With vdW-DF2, we obtain for Cr2F5 (chromium(II,III) fluoride) in C2/c, monoclinic (spins alternating (001) planes) a magnetic moment of 0.00 μB per atom.
Calculations on MnNbO3 in R3c with r²SCAN yield a magnetic moment of 0.80 μB per atom.